| formula | case | method | remark | net number of Ru atoms deposited per unit area per cycle at 300 °C [atoms/nm²] |
|---|---|---|---|---|
| Ru growth on Ru(0001) by thermal ALD with sequential exposures to RuCl4 and AlH3(N(CH3)3) | doses: 10 Pa for 2 s then 100 Pa for 10 s, with 5 s purges | a mean-field microkinetic model on r2SCAN+rVV10//rev-vdW-DF2 (worse than guessing on published processes) | this model missed its lab check; the precursor may be bound too weakly, as this method favours another spin; saturation is unsure, as dense layers rebuild the surface; unlimited, CVD-like growth from an endless supply of gas, off the film's composition, with solid C favoured; the co-reactant alone keeps depositing its own metal; the outcome rests on a by-product's vapour pressure, which is very unsure; the cycles swing, perhaps falsely, and their mean is taken | 0.95 |